DFT-r2SCAN predicts that a Si antisite on the N site next to a Mg-for-Si substitution in beta-trisilicon tetranitride (space group P6₃/m, no. 176) (q = +3, point group C1, approximately Cs) (remark: may depend on the cell's size and k-points) has a ⟨d(Si–N)⟩ over 3 N neighbors of the defect Si of 1.708 Å and a net spin magnetic moment of 0 μB.